Simulation summary

a-InGaZnO<sub>4</sub>, Zn atom (bonded to 3 O at 1.88 to 1.89 Å), defect-free, quenched sample 3 / LAK on r2SCAN geometries (remark: such values missed their lab check; a learned potential made the glass) / QCC C_Q for Zn-67: 53.1 MHz
amorphous ternary oxide containing indium and zinc in a mole ratio of 1 to 3, Zn atom (bonded to 4 O; 3.03 Å from the defect) at an O vacancy holding one H (charge +1; as H on metal; the missing O was bonded to 2 In and 2 Zn; nearest metals Zn at 1.8 Å, Zn at 2.3 Å, In at 2.5 Å, In at 2.6 Å and Zn at 2.8 Å) / HSE06 on r2SCAN geometries (remark: such values missed their lab check; a learned potential made the glass) / QCC C_Q for Zn-67: 21.6 MHz